| Formula | Functional | Remark | Refractive index at 1550 nm |
|---|---|---|---|
| melt-quenched amorphous As50Te36Se14 | r2SCAN with HSE06's shift | a learned potential made the glass | 3.874 |